First-principles data

Calculations on AlCu2Ca (#166) with PET-OMat-S (machine-learned potential) (remark: without LO-TO splitting) yield a highest phonon wavenumber at q = 0 (without LO–TO splitting) of 329 cm^-1. Calculations on a neutral N vacancy (site 5 of 6) in Zr4TiNbN6 (P3m1) (48-atom cell, from the pure elements) with GGA-PBEsol yield an E_form of 2.43 eV. Calculations on Ga substituting for Cu in Pt7Cu (Fm-3m) (1 in 4) with GGA-PBEsol (remark: doubtful) yield a substitution energy of -1.35 eV. Calculations on AlGaAg2O4 (#82) with r²SCAN yield a hole eff. mass (directional harmonic avg.) of 2.651 mₑ. With r²SCAN, we obtain for Sc6As5Se (#12) a K0 of 91 GPa. Calculations on a (101) slab of CdO (about 10 Å thick, with Hg for the outermost Cd) with HSE yield an ionization potential (IP) of 6.72 eV. With PET-OMat-S (machine-learned potential), we obtain for Mo substituting for Ru in B2 RuAl (Pm-3m) (1 in 16) a substitution energy of 1.00 eV. With HSE, we obtain for a (110)-oriented surface of SrSbO2Cl (#11) (10.5 Å film) a surface energy γ of 0.33 J m⁻². Calculations on W substituting for Al in A15 Mo3Al (Pm-3n) (1 in 8) with HSE (remark: doubtful: it includes the strain energy of another functional's geometry) yield a substitution energy of 2.03 eV. With GGA-PBEsol, we obtain for the (110) surface of Ti2FePt (P4/mmm) (10.1 Å film) a work function of 4.38 eV. Calculations on NiCdCs2F6 (#225) with r²SCAN+rVV10 (remark: not the ground state) yield a largest atomic spin magnetic moment of 1.760 μB. Calculations on a (100)-oriented surface of Hg2Cd2MgSe5 (#119) (6.5 Å film) with WC yield a computed minimum direct band gap of 1.307 eV. Calculations on O substituting for C in Zr3AlC2 MAX phase (P63/mmc) (1 in 12) with HSE12s yield an electronic DOS in a window of about ±0.4 eV centered on the Fermi energy of 0.237 states/eV per atom. With r²SCAN, we obtain for NiPdPt2Fe6 (#99) an electronic DOS in a window of about ±0.4 eV centered on the Fermi energy of 0.651 states/eV per atom, a spin polarization ratio near the Fermi energy of -60.09 % and a largest atomic spin magnetic moment of 3.301 μB. Calculations on Al on the Ta site (site 1 of 2) in 6R-TaSe2 (#160) (1 in 8) with SOGGA (remark: doubtful: it includes the strain energy of another functional's geometry) yield a substitution energy of 1.01 eV. With GGA-PBEsol, we obtain for As on the Te site (next to 2 Ba and 2 La) in La2BaTe4 (#63) (1 in 16) (remark: doubtful) a computed largest energy gap near the Fermi level of 0.399 eV. With r²SCAN, we obtain for Ni on the Co site in CoPtO2 (#166) (14.3% Ni) an electronic DOS in a window of about ±0.4 eV centered on the Fermi energy of 0.244 states/eV per atom, a spin polarization ratio near the Fermi energy of 32.76 %, a total spin moment per cell of 1.795 μB and a largest atomic spin magnetic moment of 1.465 μB. Calculations on Pd on the Cu site in GeCu2O4 (#70) (1 in 8) with GGA-PBEsol yield a substitution energy of 0.64 eV. With GGA-PBEsol, we obtain for Zn on the Ag site in AgCoRu6 (#123) (1 in 4) an electronic DOS in a window of about ±0.4 eV centered on the Fermi energy of 1.282 states/eV per atom. Calculations on Pt substituting for Cu (site 1 of 2) in Ti8MnCu3 (P4/mmm) (1 in 12) with SCAN+rVV10 yield an electronic DOS in a window of about ±0.4 eV centered on the Fermi energy of 0.933 states/eV per atom. With r²SCAN+D3(BJ), we obtain for a sheet of TiSn3S7Se (Pm) (2 layers) (remark: doubtful) an ionization potential (IP) of 6.39 eV. With GGA-PBEsol, we obtain for a neutral Mo-on-Br antisite in Mo3S3Br (R-3) (28-atom cell, from the pure elements) an E_form of 5.30 eV. With PET-MAD-S 1.6 (machine-learned potential), we obtain for LiKSe (#129) a K0 of 25 GPa. With TASK, we obtain for a 2D slab of TaInOBr4 (#5) (1 layer) a computed minimum direct band gap of 2.009 eV. With GGA-PBEsol, we obtain for a (10-10)-oriented surface of Rh5W (#189) (4.1 Å film) a work function of 4.53 eV. With optB88-vdW, we obtain for IrSnS4 (P2/m) (remark: doubtful: it includes the strain energy of another functional's geometry) an enthalpy of formation of -0.53 eV atom⁻¹. With MACE-MPA-0 (machine-learned potential), we obtain for BiCuYb (#186) an enthalpy of formation of -0.55 eV atom⁻¹. Calculations on Mn2SnF6 (P-31m) with MACE-MPA-0 (machine-learned potential) yield a volume of 16.2 Å3/atom. With HSEsol, we obtain for a (010) slab of ZnBeS2 (about 12 Å thick ({10-10} on the underlying hexagonal axes)) an ionization potential (IP) of 6.69 eV. Calculations on Ba2Ca2P2O (I4/mmm) with r²SCAN yield a hole eff. mass (directional harmonic avg.) of 0.337 mₑ, a Voigt–Reuss–Hill shear modulus of 35.18 GPa, an isotropic Young's modulus in the Voigt–Reuss–Hill (VRH) scheme of 86.37 GPa, a C11 of 116.3 GPa, a C12 of 31.89 GPa and a C13 of 23.07 GPa. With r²SCAN+D4, we obtain for a neutral N vacancy (site 2 of 4) in AlInN2 (#31) (32-atom cell) (remark: doubtful) a total spin moment per cell of 0.933 μB. With r²SCAN, we obtain for Ta on the Sr site in B1 SrO (1 in 16) (remark: doubtful: the run may have ended in a false, metastable or unconverged electronic or spin state) a substitution energy of 5.26 eV.